Computed values

When the (-113) surface of AgZr15O32 (P1) is calculated with DFT (r2SCAN) (remark: may be polar), the E_surf is 1.15 J/m^2.